First-principles data

formula  symmetry  theory  result
La7Mo7O30  R-3  r2SCAN+U  mean on site force constant (La) 159 N/m; mean on site force constant (Mo) 639 N/m; mean on site force constant (O) 212 N/m
Cu4ZrTe4  I-42m  r2SCAN+rVV10  mean on site force constant (Cu) 63 N/m; mean on site force constant (Zr) 227 N/m; mean on site force constant (Te) 135 N/m
Li8PbO6  R-3  r2SCAN  mean on site force constant (Li) 84 N/m; mean on site force constant (Pb) 373 N/m; mean on site force constant (O) 152 N/m
BaMn3(P2O7)2  P2_1/c  r2SCAN+U  mean on site force constant (Ba) 95 N/m; mean on site force constant (Mn) 133 N/m; mean on site force constant (P) 1009 N/m; mean on site force constant (O) 348 N/m
Pd(SO4)2  C2/m  r2SCAN+rVV10  mean on site force constant (Pd) 596 N/m; mean on site force constant (S) 1089 N/m; mean on site force constant (O) 359 N/m
MgBeTe2  Pmn21  r2SCAN+rVV10  mean on site force constant (Mg) 89 N/m; mean on site force constant (Be) 89 N/m; mean on site force constant (Te) 115 N/m
beta-ReCl4  -  r2SCAN+rVV10  mean on site force constant (Re) 349 N/m; mean on site force constant (Cl) 115 N/m
VS  Cmcm  r2SCAN  mean on site force constant (V) 136 N/m; mean on site force constant (S) 163 N/m
Ga7AlAs8  F-43m  r2SCAN  mean on site force constant (Ga) 152 N/m; mean on site force constant (Al) 165 N/m; mean on site force constant (As) 180 N/m
SrBi3CuS6  Pmc21  r2SCAN  mean on site force constant (Sr) 70 N/m; mean on site force constant (Bi) 93 N/m; mean on site force constant (Cu) 49 N/m; mean on site force constant (S) 89 N/m
C4H2O3  P2_12_12_1  r2SCAN+rVV10  mean on site force constant (C) 837 N/m; mean on site force constant (H) 231 N/m; mean on site force constant (O) 479 N/m
Rb2MnCl6  Fm-3m  r2SCAN+U+rVV10  mean on site force constant (Rb) 28 N/m; mean on site force constant (Mn) 258 N/m; mean on site force constant (Cl) 74 N/m
La6FeGe2S14  P3  r2SCAN  mean on site force constant (La) 114 N/m; mean on site force constant (Fe) 59 N/m; mean on site force constant (Ge) 268 N/m; mean on site force constant (S) 113 N/m
Sr2VO3(PO4)  Cm  r2SCAN  mean on site force constant (Sr) 120 N/m; mean on site force constant (V) 825 N/m; mean on site force constant (P) 972 N/m; mean on site force constant (O) 290 N/m
YSn2  Cmcm  r2SCAN  mean on site force constant (Y) 98 N/m; mean on site force constant (Sn) 80 N/m
AgCuS  Cmcm  r2SCAN  mean on site force constant (Ag) 67 N/m; mean on site force constant (Cu) 72 N/m; mean on site force constant (S) 145 N/m